{"formula": "Ru(0001), with a full layer of H in fcc hollows", "case": "surface Ru atom (bonded to H and 9 Ru, and to O of the adsorbate; level with the adsorbate-free surface's top heavy atom) beside reacted O3 (split into H2O2 (with H2 from the slab, on Ru) and O (on Ru)), coverage 0.99 per nm²", "xc": "RPBE ΔSCF on r2SCAN+rVV10 geometries", "remark": "other products may be lower", "BE(Ru 3d5/2) relative to the Fermi edge with single-line experimental calibration [eV]": 280.02, "EB(Ru 3d5/2) − EB(substrate Ru 3d5/2) [eV]": 0.02}